Simulation summary

* ordered Cd0.5Zn0.5S0.75Se0.25 (Cmm2), +3.6% strain along [010], no Poisson relaxation: MACE-MPA-0 (machine-learned potential) energy relative to the unstrained structure 8.305 meV per atom, uniaxial stress σ (positive in tension) 2.995 GPa
* GaAl2P3 (I-4m2), under uniaxial strain of -1.2% in the [001] direction: SOGGA energy relative to the unstrained structure 0.785 meV per atom, uniaxial stress σ (positive in tension) -0.990 GPa
* MgCd2S3 (P-3m1), -0.5% (0001) biaxial strain: LDA energy relative to the unstrained structure 0.453 meV per atom, mean in-plane stress σ∥ (positive = tensile) -0.774 GPa
* In4P3Sb (Amm2), -0.75% biaxial strain in the (100) plane: GGA-PBEsol energy relative to the unstrained structure 1.109 meV per atom, mean in-plane stress σ∥ (positive = tensile) -0.862 GPa
* ordered Sc0.25Ga0.25Al0.5N (P-42m), under uniaxial strain of -3% in the [001] direction: WC energy relative to the unstrained structure 3.925 meV per atom, uniaxial stress σ (positive in tension) -3.187 GPa
* wurtzite InSb (P63mc), +1.5% uniaxial strain along [0001], other dimensions held: r2SCAN+D4+SOC energy relative to the unstrained structure 2.170 meV per atom, uniaxial stress σ (positive in tension) 1.314 GPa
* AlSiTe3 (C2/m), +1% (001) biaxial strain: rVV10 energy relative to the unstrained structure 2.022 meV per atom, mean in-plane stress σ∥ (positive = tensile) 1.056 GPa
* D022 VPd3 (I4/mmm), +1% (001) biaxial strain: MACE-MPA-0 (machine-learned potential) energy relative to the unstrained structure 1.922 meV per atom, mean in-plane stress σ∥ (positive = tensile) 2.014 GPa
* Na2SnTeO6 (R3), under uniaxial strain of -2% in the [0001] direction: GGA-PBEsol energy relative to the unstrained structure 1.341 meV per atom, uniaxial stress σ (positive in tension) -1.644 GPa
* ordered Ga0.5Al0.5As (P3m1), +1% (0001) biaxial strain: optPBE-vdW energy relative to the unstrained structure 2.071 meV per atom, mean in-plane stress σ∥ (positive = tensile) 1.438 GPa
* Ba2SrH3O3Br3 (R3), under uniaxial strain of +1% in the [11-20] direction: GGA-PBEsol energy relative to the unstrained structure 0.228 meV per atom, uniaxial stress σ (positive in tension) 0.359 GPa
* AlBN2 (Pm), +1.5% (100) biaxial strain: LDA energy relative to the unstrained structure 3.695 meV per atom, mean in-plane stress σ∥ (positive = tensile) 4.374 GPa
* Cs2SrCdCl6 (Fm-3m), +1.6% (110) biaxial strain: r2SCAN+D4 energy relative to the unstrained structure 2.339 meV per atom, mean in-plane stress σ∥ (positive = tensile) 0.710 GPa
* In4BiSb3 (P-43m), under uniaxial strain of +1.6% in the [001] direction: GGA-PBEsol energy relative to the unstrained structure 0.827 meV per atom, uniaxial stress σ (positive in tension) 0.510 GPa
* GaAl2P2Sb (I-4m2), -1.2% uniaxial strain along [001]: r²SCAN energy relative to the unstrained structure 0.891 meV per atom, uniaxial stress σ (positive in tension) -0.994 GPa
* L-Mg2NF, (110) in-plane biaxial strain of +2%, no out-of-plane cell relaxation: PET-OMat-S (machine-learned potential) energy relative to the unstrained structure 7.012 meV per atom, mean in-plane stress σ∥ (positive = tensile) 4.767 GPa
* Ca2CdIBr5 (Cm), +2.4% strain along [010], no Poisson relaxation: r2SCAN+D3(BJ) energy relative to the unstrained structure 2.454 meV per atom, uniaxial stress σ (positive in tension) 0.984 GPa
* BeCdSe2 (P-4m2), -0.5% (001) biaxial strain: PET-MAD-S 1.6+D3(BJ) (machine-learned potential) energy relative to the unstrained structure 0.271 meV per atom, mean in-plane stress σ∥ (positive = tensile) -0.400 GPa
* ordered Mg0.5Hg0.5O (R-3m), under uniaxial strain of +2.4% in the [0001] direction: rev-vdW-DF2 energy relative to the unstrained structure 8.781 meV per atom, uniaxial stress σ (positive in tension) 8.815 GPa
* α-GeTe, +1.8% [11-20]/[1-100] shear strain: GGA-PBEsol energy relative to the unstrained structure 1.135 meV per atom, tangential stress 0.770 GPa
* CdCN2 (R-3m), under uniaxial strain of -0.75% in the [11-20] direction: r2SCAN+rVV10 energy relative to the unstrained structure 0.195 meV per atom, uniaxial stress σ (positive in tension) -0.640 GPa
* antimonselite (Sb2Se3), -2% (100) biaxial strain: rVV10 energy relative to the unstrained structure 4.757 meV per atom, mean in-plane stress σ∥ (positive = tensile) -1.329 GPa
* CoNi3Ga4Ge4 (I-42m), -3.6% strain along [110], no Poisson relaxation: PET-OMat-S (machine-learned potential) energy relative to the unstrained structure 10.51 meV per atom, uniaxial stress σ (positive in tension) -6.520 GPa
* PbSnTe2 (R3m), under uniaxial strain of +1.2% in the [1-100] direction: r²SCAN energy relative to the unstrained structure 0.573 meV per atom, uniaxial stress σ (positive in tension) 0.433 GPa